{"compound": "Y2PdAg", "space_group": "#123", "method": "PET-OMAD-S (machine-learned potential)", "remark": "without LO-TO splitting", "highest optical phonon frequency at Γ [cm^-1]": 171}
{"compound": "SrAu2SiSSe3", "space_group": "#1", "system": "at the lattice parameters of SrAg2SiSSe3", "method": "DFT (PBEsol)", "remark": "without LO-TO splitting", "highest optical phonon frequency at Γ [cm^-1]": 473}
{"compound": "Ga2ZnGeN4", "space_group": "I-4", "method": "DFT (r2SCAN)", "remark": "without LO-TO splitting", "highest optical phonon frequency at Γ [cm^-1]": 719}
{"compound": "Cu2ZnCl4", "space_group": "#111", "method": "PET-OMat-S (machine-learned potential)", "remark": "without LO-TO splitting", "highest optical phonon frequency at Γ [cm^-1]": 265}
{"compound": "Ce2O2Se", "space_group": "#164", "method": "MACE-MPA-0 (machine-learned potential)", "remark": "without LO-TO splitting", "highest optical phonon frequency at Γ [cm^-1]": 345}
{"compound": "Ca3Al2O6", "space_group": "#139", "method": "DFT (r2SCAN)", "remark": "without LO-TO splitting", "highest optical phonon frequency at Γ [cm^-1]": 780}
{"compound": "ZrSn2Te6", "space_group": "R-3", "method": "r2SCAN+D3(BJ)", "remark": "without LO-TO splitting", "highest optical phonon frequency at Γ [cm^-1]": 193}
{"compound": "Sr3InO", "space_group": "#221", "system": "(001)-plane biaxial strain: -1%", "method": "hybrid DFT (HSE06)", "remark": "without LO-TO splitting", "highest optical phonon frequency at Γ [cm^-1]": 231}
{"compound": "NiAlGe", "space_group": "#216", "system": "+0.8% axial strain in the [110] direction", "method": "rev-vdW-DF2", "remark": "without LO-TO splitting", "highest optical phonon frequency at Γ [cm^-1]": 267}
{"compound": "Pb6S3SeTe2", "space_group": "C2/m", "system": "+5.4% shear strain between [010] and [100]", "method": "PET-OMat-S (machine-learned potential)", "remark": "without LO-TO splitting", "highest optical phonon frequency at Γ [cm^-1]": 190}
{"compound": "LiBF4", "space_group": "#63", "method": "DFT (PBEsol)", "remark": "without LO-TO splitting", "highest optical phonon frequency at Γ [cm^-1]": 1091}
{"compound": "K3Sb", "space_group": "#194", "method": "DFT (PBEsol)", "remark": "without LO-TO splitting", "highest optical phonon frequency at Γ [cm^-1]": 132}